First-principles data

We ran rev-vdW-DF2 on C2H6_ads on molybdenum (111) (remark: this method missed its lab check on binding energies) and found that its Gibbs adsorption energy within the harmonic approximation at 200 °C and 10 Pa is 0.70 eV, its Gibbs adsorption energy within the harmonic approximation at 300 °C and 10 Pa is 0.90 eV and its Gibbs adsorption energy within the harmonic approximation at 400 °C and 10 Pa is 1.09 eV.
When CH3CHO_ads on ruthenium (10-15) is calculated with rev-vdW-DF2 (remark: this method missed its lab check on binding energies), the Gibbs adsorption energy within the harmonic approximation at 200 °C and 10 Pa is -0.46 eV, the Gibbs adsorption energy within the harmonic approximation at 300 °C and 10 Pa is -0.18 eV and the Gibbs adsorption energy within the harmonic approximation at 400 °C and 10 Pa is 0.09 eV.